Ba$_2$Se$_5$Ti [P2$_1$/c, No. 14] was studied in r²SCAN+rVV10, where its electron band mass equals 5.20 m_e.